DFT results

At the r2SCAN+rVV10 level, Rb4Pu3ZrSe8 [R-3m] shows a nearest neighbours (Zr–Se) of 2.76 Å, a nearest neighbours (Pu–Se) of 2.93 Å and a nearest neighbours (Rb–Se) of 3.37 Å.
At the r2SCAN+U level, cubic Cr3B7O13Cl boracite shows a nearest neighbours (B–O) of 1.43 Å, a nearest neighbours (Cr–O) of 2.06 Å and a nearest neighbours (Cr–Cl) of 3.03 Å.
According to r²SCAN, Rh4Sn3Si [Pm, No. 6] has a nearest neighbours (Rh–Si) of 2.41 Å and a nearest neighbours (Rh–Sn) of 2.57 Å.
According to r2SCAN+U, CuRh3O6 [Cmmm, No. 65] has a nearest neighbours (Rh–O) of 1.89 Å and a nearest neighbours (Cu–O) of 2.06 Å.
According to r²SCAN, Sm3Co3Ga [Cmcm] has a nearest neighbours (Co–Co) of 2.30 Å, a nearest neighbours (Co–Ga) of 2.49 Å and a nearest neighbours (Sm–Co) of 2.86 Å.
According to r²SCAN, Sc3TiGa4 [Pmma, No. 51] has a nearest neighbours (Sc–Ga) of 2.84 Å and a nearest neighbours (Ti–Ga) of 2.86 Å.
At the r²SCAN level, ScCr2Al4 [I4/mmm, No. 139] shows a nearest neighbours (Cr–Cr) of 2.55 Å, a nearest neighbours (Al–Al) of 2.61 Å and a nearest neighbours (Sc–Al) of 2.85 Å.
At the r²SCAN level, Ti2Sn [Cmcm, No. 63] shows a nearest neighbours (Ti–Sn) of 2.86 Å.
At the r2SCAN+rVV10 level, C14H12InN5O8 [Aea2] shows a nearest neighbours (N–H) of 1.03 Å, a nearest neighbours (C–H) of 1.08 Å, a nearest neighbours (C–O) of 1.23 Å, a nearest neighbours (N–N) of 1.31 Å, a nearest neighbours (C–N) of 1.33 Å and a nearest neighbours (In–O) of 2.12 Å.
According to r2SCAN+rVV10, Ag2U3S8 [C2/m, No. 12] has a nearest neighbours (Ag–S) of 2.58 Å and a nearest neighbours (U–S) of 2.58 Å.
At the r²SCAN level, CrMn3 [P-4m2, No. 115] shows a nearest neighbours (Mn–Mn) of 2.39 Å and a nearest neighbours (Cr–Mn) of 2.63 Å.
According to r²SCAN, Bi4TaO8Cl [P4/mmm, No. 123] has a nearest neighbours (Ta–O) of 1.94 Å, a nearest neighbours (Bi–O) of 2.21 Å and a nearest neighbours (Bi–Cl) of 3.39 Å.